Computed values

| compound | space group | method | ΔH<sub>f</sub> [eV atom⁻¹] |
|---|---|---|---|
| YZn<sub>3</sub>Cu<sub>2</sub> | Cmmm | r²SCAN | -0.30 |